r2SCAN+rVV10//rev-vdW-DF2 run on the reaction CH3CH(CH3)NCCH3* → CH3C(CH3)NCCH3* + H* on Al-terminated Ni2Al3(10-11) (remark: not checked against measurements) finished: reaction energy (each species adsorbed separately) = 0.50 eV
rev-vdW-DF2 run on decomposition of surface-bound CH3OH to surface-bound CH3O and H on Ru(0001) with 2.9 coadsorbed PF3 per nm², 1.02 nm² cell (remark: not checked against measurements) finished: reaction energy (each species adsorbed separately) = -0.54 eV
rev-vdW-DF2 run on the reaction CCCHCCC* → CCHCC* + C2* on Al/Ir-terminated IrAl(110) precovered with 15.6 Al per nm², 1.02 nm² cell (remark: not checked against measurements; the surface itself rearranges; an adsorbed state may be short-lived) finished: reaction energy (each species adsorbed separately) = 0.49 eV
optB88-vdW//rev-vdW-DF2 run on the reaction ZrI3* → ZrI2* + I* on Al-terminated D023-ZrAl3(110) (remark: this method puts whole depositions too far uphill) finished: reaction energy (each species adsorbed separately) = -0.31 eV
RPBE//rev-vdW-DF2 run on dissociation of adsorbed Si3H8 into adsorbed SiH3SiH2SiH2 and H on the Si-terminated C54-TiSi2(111) surface precovered with 4.4 CH3CH(CH3)O/nm², 1.36 nm² cell (remark: not checked against measurements; the surface itself rearranges; the layer rearranges into a lower form than its reference; an adsorbed state may be short-lived; it may split as it lands; the layer rearranges into a higher form than its reference, and a lower one may exist; the layer has a lower arrangement that the search missed; the search may have missed a lower arrangement of the layer) finished: reaction energy (each species adsorbed separately) = 1.66 eV
optB88-vdW//rev-vdW-DF2 run on the reaction O2* → 2 O* on Rh(211) precovered with 1.7 acac per nm², 1.78 nm² cell, acac: acetylacetonate (remark: not checked against measurements; an adsorbed state may be short-lived) finished: reaction energy (each species adsorbed separately) = -2.46 eV
optB88-vdW//rev-vdW-DF2 run on reaction Al(N(CH3)2)2(Cp)* → Al(N(CH3)2)2* + (Cp)* on Al/Cu-terminated θ-CuAl2(101) (remark: this method puts whole depositions too far uphill; the surface itself rearranges) finished: reaction energy (each species adsorbed separately) = 0.16 eV
optB88-vdW//rev-vdW-DF2 run on splitting of CH3N(CH)CH2* into CH3NCH2* and CH* on the NiAl(100) surface with aluminum as the outermost layer (remark: not checked against measurements) finished: reaction energy (each species adsorbed separately) = -0.61 eV
RPBE//rev-vdW-DF2 run on *RuF3 → *RuF2 + *F on the Al/Ru-terminated RuAl(110) facet (remark: this method puts whole depositions too far uphill) finished: reaction energy (each species adsorbed separately) = -0.05 eV
optB88-vdW//rev-vdW-DF2 run on the reaction WOF4* + Si* → WOF3* + SiF* on Si-terminated tetragonal WSi2(112) precovered with 12.9 O per nm², 1.24 nm² cell (remark: this method puts whole depositions too far uphill; the surface itself rearranges; it may split as it lands; the layer rearranges into a higher form than its reference, and a lower one may exist; may include a further rebuilding of the surface) finished: reaction energy (each species adsorbed separately) = 0.02 eV
r2SCAN+rVV10//rev-vdW-DF2 run on CHCHCH(ads) → C2H2(ads) + CH(ads) on η2-phase CuAl(001), Al/Cu-terminated, Miller indices referred to axes b < c < a (remark: not checked against measurements) finished: reaction energy (each species adsorbed separately) = 0.64 eV
rev-vdW-DF2//r2SCAN+rVV10 run on (001)-oriented Si with an otherwise H-saturated 2×1 surface reconstruction, reaction Ga(CH3)2* + H* → GaCH3* + CH4(g) (elimination from an adsorbed fragment; the group's CH3 leaves with the other site's H, and its Ga atom bonds to that site) at the two atoms of one dimer (Si-Ga(CH3)2 and Si-H), 2.36 nm² cell (remark: not checked against measurements) finished: reaction energy (to the separated products) = 0.82 eV, reaction energy (to the adsorbed products, before desorption) = 0.68 eV, desorption energy of the gaseous product = 0.15 eV
ωB97M-V//r2SCAN+rVV10 run on HfF4(100) slab, ligand transfer F* + BCl3 → Cl* + BFCl2, which hands Cl to a top Hf atom (originally bonded to 6 F; already with 2 Cl in place of as many F), 1.52 nm² cell (remark: not checked against measurements; other bonds change too) finished: reaction energy (from the separated reactants to the separated products) = 0.09 eV, reaction energy (from the separated reactants to the adsorbed products, before desorption) = -0.62 eV, desorption energy of the gaseous product = 0.71 eV
RPBE//r2SCAN+rVV10 run on clean Pt(111), reaction GaMe3 → GaMe2* + Me* (dissociative adsorption), 1.07 nm² cell (remark: not checked against measurements; its electronic state is in doubt) finished: reaction energy (from the separated reactants to the product) = -1.00 eV
PBE0-D3(BJ) on r2SCAN+rVV10 geometries run on a-Sc2O3, reaction Sc-O + HF → Sc-F + H-O of one molecule with one Sc-O bond, mean over 3 typical bonds (remark: the same calculation in r2SCAN+rVV10 missed its lab check on reaction energies; a learned potential made the glass; the search is unsure in glasses with a metal; many such bonds gave no path; at some sites the attacked bond doesn't fully break; at some sites it includes a lasting rearrangement of the glass) finished: reaction energy (from the free gas and the empty glass, negative if favourable) = -0.23 eV
r2SCAN+rVV10//rev-vdW-DF2 run on surface reaction SiH3OC(CF3)(CHC(CF3)(O))(ads) → hfac(ads) + SiH3(ads) on Ir(111), hfac: hexafluoroacetylacetonate (remark: not checked against measurements) finished: reaction energy (each species adsorbed separately) = -2.48 eV
optB88-vdW//rev-vdW-DF2 run on SiC* dissociation to C* and Si* on the Al/Co termination of CoAl(110) (remark: not checked against measurements) finished: reaction energy (each species adsorbed separately) = -0.73 eV
HSE06-D3(BJ)//r2SCAN+rVV10 with a ωB97M-V cluster correction run on α-cristobalite SiO2(101) at a single-silanol coverage of 4.9 groups/nm², etch step (*NH)SiF(CH3)2 + HCl(g) → *NH2 + SiClF(CH3)2(g) (HCl breaking the last Si-N back bond), 1.63 nm² cell (remark: not checked against measurements) finished: reaction energy (from the separated reactants to the separated products) = 0.02 eV, reaction energy (from the separated reactants to the adsorbed products, before desorption) = -0.49 eV, desorption energy of the gaseous product = 0.50 eV
r2SCAN+rVV10//rev-vdW-DF2 run on SiH2Cl2* → SiH2Cl* + Cl* step on a NiSi(111) slab with Ni/Si termination and 1.9 Me-amd per nm² already adsorbed, 1.54 nm² cell, Me-amd: N,N'-dimethylacetamidinate (remark: not checked against measurements; an adsorbed state may be short-lived; the layer rearranges into a higher form than its reference, and a lower one may exist; the search may have missed a lower arrangement of the layer) finished: reaction energy (each species adsorbed separately) = -0.97 eV
r2SCAN+rVV10 run on amorphous organosilica (SiCOH) with a quarter of its siloxane linkages replaced by Si-CH2-Si (represented by Si32C16O48H32), reaction Si-O + H2S → Si-SH + H-O of one molecule with one Si-O bond, at one 1.62 Å bond picked as typical, with the attacked Si bonded to 4 O, and the leaving O to 2 Si at an angle of 136° to the bond (remark: this method missed its lab check on reaction energies; the glass is a bond-switching model) finished: reaction energy (from the free gas and the empty glass, negative if favourable) = 1.36 eV
r2SCAN+rVV10 run on (0001) surface of β-Si3N4 terminated by NH2 (6.0 nm⁻²) and NH (6.0 nm⁻²), etch step (*N)ZrF3 + HCl(g) → *NH + ZrClF3(g) (HCl breaking the last Zr-N back bond; once the site has reacted with 2 HF; Zr in place of the reacting Si atom; the site also has a dative bond to *NH2), 1.50 nm² cell (remark: not checked against measurements) finished: reaction energy (from the separated reactants to the separated products) = 0.54 eV
ωB97M-V//r2SCAN+rVV10 run on (10-10) surface of fluorinated wurtzite-type ZnO, 11.9 F atoms/nm², ligand transfer F* + Al(NMe2)3 → NMe2* + AlF(NMe2)2, which hands NMe2 to a top Zn atom (originally bonded to 4 F and 1 O), 1.34 nm² cell (remark: not checked against measurements; the surface is metastable, as it has a lower form) finished: reaction energy (from the separated reactants to the separated products, in the surface's lowest form found) = -1.24 eV
rev-vdW-DF2//r2SCAN+rVV10 run on In0.5Ga0.5As (110) surface, no adsorbates, etch step (*As)2(*AsBr)InBr → the surface without it + InBr(g) (InBr leaving; once the site has reacted with 1 Br2), 1.46 nm² cell (remark: not checked against measurements; it's only for a move to another site; the alloy is an ordered stand-in) finished: reaction energy (to the adsorbed products, before desorption) = 1.02 eV
optB88-vdW//rev-vdW-DF2 run on *Si2H6 → *SiH3SiH2 + *H on Mo(321) predosed with chlorine to 7.2 atoms nm⁻², 1.11 nm² cell (remark: not checked against measurements; the layer rearranges into a higher form than its reference, and a lower one may exist; an adsorbed state may be short-lived; it may split as it lands; an adsorbate has partly split) finished: reaction energy (each species adsorbed separately) = -1.29 eV
r2SCAN+rVV10 run on a-Al3O3N, reaction Al-O + HBr → Al-Br + H-O of one molecule with one Al-O bond, at one 1.84 Å bond picked as typical, with the attacked Al bonded to 4 O and 1 N, and the leaving O to 3 Al at angles of 95° and 122° to the bond (remark: this method missed its lab check on reaction energies; a learned potential made the glass; other bonds change too; the search is unsure in glasses with a metal; the attacked bond doesn't fully break) finished: reaction energy (from the free gas and the empty glass, negative if favourable) = 3.40 eV
rev-vdW-DF2//r2SCAN+rVV10 run on hydrogen-terminated germanium (110) with one Ge-H bond per top-layer atom, etch step (*Ge)(*GeH)2GeH + H(g) → Ge-H-Ge, with the radical bridging the two atoms whose bond has parted (H• breaking the Ge-Ge chain bond), 1.36 nm² cell (remark: not checked against measurements; the product isn't quite the equation's) finished: reaction energy (from the separated reactants to the product, at the best site found) = -0.74 eV
rev-vdW-DF2//r2SCAN+rVV10 run on bare MgO(100), ligand transfer O* + SOBr2 → O-SOBr* + Br*, which hands Br to a top Mg atom (originally bonded to 5 O), 1.41 nm² cell (remark: not checked against measurements; the ligand ends on another atom) finished: reaction energy (from the separated reactants to the product) = -1.07 eV
r2SCAN+rVV10//rev-vdW-DF2 run on the reaction cyclo[CH(SiI3)CHCHCHCH]* → (Cp)* + SiI3* on Si-terminated HfSi(210) (axes b < c < a) (remark: not checked against measurements; an adsorbate has partly split) finished: reaction energy (each species adsorbed separately) = -1.36 eV
r2SCAN+rVV10 run on clean GaN(000-1)-2×2 with Ga adatoms, reaction Si2H6(g) → SiH3* + SiH3* (dissociative adsorption; SiH3 goes to the Ga adatom and SiH3 to the N rest atom) at an adatom and the nearest rest atom (bare Ga and bare N), 1.05 nm² cell (remark: not checked against measurements) finished: reaction energy (from the separated reactants to the product, at the best site found) = -3.60 eV
RPBE//rev-vdW-DF2 run on NH3* + O* → NH2* + OH* on Ti5Si3(0001) (Si/Ti termination) (remark: not checked against measurements; the program warned about an electronic state; an adsorbed atom has sunk below the surface) finished: reaction energy (each species adsorbed separately) = 0.69 eV
r2SCAN+rVV10 run on GaP(110), otherwise clean, reaction CH3* + H* → CH4(g) (recombinative desorption) at two top atoms that face each other across a trough (Ga-CH3 and P-H), 1.25 nm² cell (remark: not checked against measurements) finished: reaction energy (to the separated products) = -0.26 eV, reaction energy (to the adsorbed products, before desorption) = -0.46 eV, desorption energy of the gaseous product = 0.20 eV
RPBE//rev-vdW-DF2 run on reaction Sc(Me-amd)(Cp)* → Sc(Me-amd)* + (Cp)* on Sc/Si-terminated ScSi(010) (axes c < a < b), Me-amd: N,N'-dimethylacetamidinate (remark: this method puts whole depositions too far uphill) finished: reaction energy (each species adsorbed separately) = 1.04 eV